DFT-HSE06 run on KCr(SO4)2 (P-3) finished: computed band-gap energy = 5.03 eV
DFT-HSE06 run on C₁₂H₁₂HoNaO₁₂ (No. 20) (remark: 4f levels left out) finished: computed band-gap energy = 3.76 eV
DFT-HSE06 run on C₅H₇N₃S (No. 14) finished: computed band-gap energy = 4.94 eV
DFT-HSE06 run on Ba2TeSe (P4/mmm) finished: computed band-gap energy = 2.47 eV
DFT-HSE06 run on LiPa2O5 (C2/c) finished: computed band-gap energy = 0.34 eV
r²SCAN+U run on NiCm₂SnO₆ (No. 14) finished: computed band-gap energy = 3.34 eV
DFT-HSE06 run on CsCr₅Se₈ (No. 12) finished: computed band-gap energy = 0.90 eV
DFT-HSE06 run on GaSnTaO₆ (No. 163) finished: computed band-gap energy = 4.53 eV
DFT-HSE06 run on YNbRh₂Bi₂ (No. 31) finished: computed band-gap energy = 1.03 eV
DFT-HSE06 run on C₂₄H₂₇NO₆ (No. 1) finished: computed band-gap energy = 3.61 eV
DFT-HSE06 run on CoNi2P (Pnma) finished: computed band-gap energy = 0.00 eV
DFT-r2SCAN run on Y₄BSe₂S (No. 119) finished: computed band-gap energy = 0.00 eV